Compound  Case  Method  Remark  Electric quadrupole coupling constant C_Q of the O-17 nucleus [MHz]  Electric field gradient asymmetry parameter
low-density non-crystalline InGaZnO₄ (mass density 4.75 g/cm³)  O atom (bonded to 1 In and 3 Ga; 3.41 Å from the defect) at an O vacancy holding one H (charge -1; as H on metal; the missing O was bonded to 1 In, 1 Ga and 2 Zn; nearest metals Zn at 1.7 Å, Ga at 2.0 Å, Zn at 2.3 Å, In at 2.5 Å and Zn at 3.2 Å)  r2SCAN meta-GGA  such values missed their lab check; a learned potential made the glass; it may ionize in a larger cell; metals trap two of the electrons, and in HSE06 such forms are almost never as stable as charge +1; the sign means little, as η is near 1  3.21  0.91